Calculated properties

hydroxylated hexagonal La2O3(0001) at a coverage of 10.0 OH per nm², band of the bend of OH bonded to Hf and La (mixed with the bend of OH bonded to three La; one mode per cell) at the reacting site after the step O-H* + O-HfCl3* → (O)2HfCl2* + HCl (earlier: HfCl4 binds at O-H and loses Cl as HCl), 1.2 nm² supercell by r²SCAN+rVV10 (remark: one of several forms of this termination; the product may have lower forms) → fraction of the band's vibrational character from the assigned motion 64 %
gas-phase reaction InCp + CH3CH2OH = In(CH3CH2O) + CpH by CCSD(T)//ωB97X-D3(BJ) → ΔH_rxn at 298 K 74.3 kJ/mol
dangling bond on a Ga atom back-bonded to two As and one O, near the interface between Al2O3 and In0.5Ga0.5As(001) terminated by cations, 0.5 Å into the In0.5Ga0.5As from interface 1, the upper cation-terminated (001) face of In0.5Ga0.5As against Al2O3, total charge 0, reaction: Ga-H → H in one of that atom's back bonds by RPBE (remark: one path at one site in one model; the bonds that change differ from those named; not checked against measurements) → energy barrier from the initial state to the transition state 1.29 eV, reverse barrier 0.05 eV, ΔE_rxn 1.24 eV
W substituting for Ga, with F added, near the a-HfO2/a-InGaZnO4 interface, within non-crystalline InGaZnO4, 2.8 Å from interface no. 1 by HISS (remark: one site in one model; shallow levels aren't counted; its depth differs with its charge) → q(EF = E_VBM), a-InGaZnO4 2 e, stable charge q with the Fermi energy at the amorphous InGaZnO4 conduction-band edge 1 e